DFT results

[TASK] ordered Mg0.75Cd0.25O (space group R-3m, rhombohedral) (remark: doubtful): harmonic mean of the directional hole effective masses = 1.068 m_e
[MS-B86bl] ordered GaAs0.8P0.2 (space group Imm2, orthorhombic): harmonic mean of the directional hole effective masses = 0.112 m_e
[GGA-PBEsol] Mg2PbHg3Se3Te3 (space group Cm): harmonic mean of the directional hole effective masses = 0.266 m_e, Voigt–Reuss–Hill shear modulus = 10.73 GPa, Hill Young's modulus EH = 29.11 GPa, polycrystalline Poisson's ratio ν (Hill average) = 0.356, polycrystalline longitudinal elastic wave velocity vl = 2.732 km/s
[AK13] Rb2MgI3Cl (space group Immm) (remark: doubtful): harmonic mean of the directional hole effective masses = 3.903 m_e
[r²SCAN+rVV10] In5GaAs2P2Sb2 (space group C2, monoclinic) (remark: doubtful: the gap is so narrow that the bands may be inverted): harmonic mean of the directional hole effective masses = 0.057 m_e
[LDA] ordered Ga0.2Al0.8P0.8As0.2 (space group R3m, rhombohedral): harmonic mean of the directional hole effective masses = 0.324 m_e
[rVV10] Hf3TeSe2H3I3 (space group Cm): harmonic mean of the directional hole effective masses = 0.765 m_e, Voigt–Reuss–Hill shear modulus = 21.66 GPa, Hill Young's modulus EH = 54.92 GPa, maximum phonon frequency at Γ (simulation cell) = 1017 1/cm, enthalpy of mixing ΔH_mix from the R3m end members HfTeHI and HfSeHI = 1.810 meV per atom, polycrystalline Poisson's ratio ν (Hill average) = 0.268
[r²SCAN] calcium indium oxide (space group P2_1/m, monoclinic): harmonic mean of the directional hole effective masses = 1.850 m_e, maximum phonon frequency at Γ (simulation cell) = 582.1 1/cm
[LDA] silver(I) iodate (space group R3m, rhombohedral): harmonic mean of the directional hole effective masses = 1.143 m_e
[r²SCAN+SOC] ordered Zn0.75Hg0.25S0.75Se0.25 (space group Amm2, orthorhombic): harmonic mean of the directional hole effective masses = 0.313 m_e
[r²SCAN] RbNa2AgSO (space group Pmn2_1, orthorhombic) (remark: doubtful): harmonic mean of the directional hole effective masses = 2.282 m_e
[r²SCAN] ScInSe2O6F2 (space group Pm, monoclinic): harmonic mean of the directional hole effective masses = 1.848 m_e
[HSE06] Sr2AgSb (space group R-3m) (remark: doubtful: the gap is so narrow that the bands may be inverted): harmonic mean of the directional hole effective masses = 0.077 m_e
[HLE17] ordered Ga0.5Al0.5P0.75Sb0.25 (space group R3m, rhombohedral): harmonic mean of the directional hole effective masses = 0.302 m_e
[HISS] YSbO4 (space group I4_1/a, tetragonal) (remark: doubtful): harmonic mean of the directional hole effective masses = 1.315 m_e
[TASK] Sr2MgSe3 (space group P-3m1, trigonal): harmonic mean of the directional hole effective masses = 0.545 m_e